DFT results

formula	system	theory	remark	result
titanium at the coincidence interface joining Rh(111) to a graphene bilayer	one solute atom per 0.81 nm², matched at 13:16 surface cells, rotated by 13.9°, graphene strained by -1.6% and -1.6%	RPBE+D4	not checked against measurements; an idealized interface, with no sites tried inside the graphene; its dispersion energy is unsure; its electronic state is unsure	solute segregation energy to the lowest-energy site from a substitutional site in bulk Rh (negative if bound) -0.50 eV
sigma-5 (210)[001] symmetric tilt grain boundary in fcc Rh with Pt impurity	substituting on the most open Rh site, one solute atom per 0.81 nm²	DFT-r2SCAN	this method missed its lab check	impurity segregation energy with respect to the substitutional position in bulk Rh (negative = attractive) -0.29 eV
Cr at the coincidence interface of Rh(111) with Ti-terminated TiN(111)	substituting on the most compressed Rh site, one solute atom per 1.00 nm², matched at 16:13 surface cells, rotated by 13.9°, TiN strained by -0.4% and -0.4%	DFT-r2SCAN	not checked against measurements; an idealized interface, with no sites tried inside the TiN	impurity segregation energy with respect to the substitutional position in bulk Rh (negative = attractive) 0.16 eV